First-principles data

crystal; case; theory; remark; result
gaseous YF3; name: yttrium trifluoride; G0W0@ωB97X-D3(BJ)//ωB97X-D3(BJ); not checked against measurements; BE of occupied level 7 (levels counted from the highest, degeneracies grouped) 36.5 eV
gaseous ZrOCl; name: chlorooxozirconium; G0W0@ωB97X-D3(BJ)//ωB97X-D3(BJ); not checked against measurements; "BE of occupied level 7 (levels counted from the highest, degeneracies grouped) 12.6 eV; BE of occupied level 8 (levels counted from the highest, degeneracies grouped) 23.9 eV; BE of occupied level 9 (levels counted from the highest, degeneracies grouped) 26.1 eV; BE of occupied level 10 (levels counted from the highest, degeneracies grouped) 37.4 eV; BE of occupied level 11 (levels counted from the highest, degeneracies grouped) 38.2 eV"